We ran PBEsol on the (11-20) face of hexagonal Cl1 Mg2 P1 (P-6m2) (9.0 Å film) and found that its ionization potential (IP) is 5.03 eV. We ran PBE on orthorhombic Mg1 Na1 O4 V1 (Cmcm) and found that its static relative permittivity is 13.5. We ran PBEsol on VMoN2 (P-3m1) and found that its mean atomic volume is 9.1 Å^3/atom. We ran PBE on a nanosheet of rhombohedral Te2 W1 (R3m) (4 layers) (remark: doubtful) and found that its ionization potential (IP) is 4.68 eV. We ran PBE+D3(BJ) on a nanosheet of monoclinic ordered BiSbSe0.5S0.5Te2 (Cm) (1 layer) and found that its ⟨dNN⟩ is 2.932 Å, its height difference Δz between the highest and lowest atoms is 7.392 Å, its unit cell dimension a is 4.201 Å and its b is 7.278 Å. When a neutral nitrogen monovacancy (V_{N}) (site 3 of 4) in monoclinic ordered In0.25Ga0.25Al0.5N (Pm) (32-atom cell) is calculated with LDA (remark: doubtful), the net spin magnetic moment per cell is 0.003 Bohr magnetons and the highest spin magnetic moment among all atomic sites is 0.000 Bohr magnetons. We ran LDA on a substitutional selenium impurity at the iodine site (Se_{I}) (4-fold site) in tetragonal I5 Pb2 Rb1 (I4/mcm) (5% Se) and found that its net spin magnetic moment per cell is 0.982 Bohr magnetons and its highest spin magnetic moment among all atomic sites is 0.693 Bohr magnetons. We ran HSE06 on rhombohedral Bi2 S1 Se2 (R-3m) and found that its calculated E_gap is 0.57 eV. We ran PET-OMAD-S (machine-learned potential) on hexagonal C6 Nb2 Ta1 V3 (P-6) and found that its E_form is -0.06 eV/atom. When O substituting for C in Ti2CN (R-3m) (1 in 7) is calculated with vdW-DF-C09, the N(E) within ~0.4 eV of EF is 0.312 states/eV per atom. When the (0001) face of alpha-quartz BeF2 (12.2 Å film) is calculated with r2SCAN+D4, the electron affinity χ is 2.24 eV. We ran HSE03 on the (11-20) face of trigonal ordered In0.5Ga0.5Sb (P3m1) (4.5 Å film) and found that its ionization potential (IP) is 5.37 eV. When orthorhombic Ge1 Ni1 Pt1 (Pmmn) is calculated with MACE-MPA-0 (machine-learned potential), the mean atomic volume is 14.2 Å^3/atom. When N substituting for O in Sr2RuFeO6 (Fm-3m) (8.33% N) is calculated with TPSS (remark: not the ground state), the N(E) within ~0.4 eV of EF is 0.337 states/eV per atom, the spin polarisation in the vicinity of the Fermi level is 4.24 %, the net spin magnetic moment per cell is 10.47 Bohr magnetons and the highest spin magnetic moment among all atomic sites is 3.651 Bohr magnetons. When Ag2In (R3m) is calculated with r2SCAN, the N(E) within ~0.2 eV of EF is 0.286 states/eV per atom and the avg. Fermi velocity vF is 11.11 10⁵ m/s. When neutral interstitial carbon (C_{i}) in orthorhombic C1 N1 Nb2 (Pmmn) (32-atom cell, from the pure elements) is calculated with PET-OMAD-S (machine-learned potential), the formation energy is 4.26 eV.